crystal	space group	system	functional	result	lab value
In5Sb3As2	C2	-	r²SCAN+SOC	calculated bandgap energy 0.00 eV	InAs0.4Sb0.6 (alloy, F-43m): optical gap = 0.1 eV (298 K, approximate composition of gap minimum; may be raised by Moss-Burstein shift, optical absorption)
Sb2O5	Fdd2	-1% (001) biaxial strain	r2SCAN	lowest zone-centre optic mode frequency (negative when imaginary) 82.82 1/cm; one-third of the trace of the high-frequency dielectric tensor 3.866; static refractive index n(0) averaged over directions 1.966	unstrained Sb2O5 (phase not stated): refractive index = 2 (mean index)